When Au₂ZnSiS₂Se₂ [No. 5] is calculated with HSE06, the mean distance between the gold site and the 4 closest atoms is 2.622 Å.

We ran rVV10 on ordered AuBr₁.₅Cl₀.₅ [No. 6] and found that its mean distance between the gold site and the 4 closest atoms is 2.590 Å.